crystal	space group	case	method	work function [eV]
tetragonal AuInSn(110) slab	I4mm, No. 107	4.7 Å thick	PBE	4.23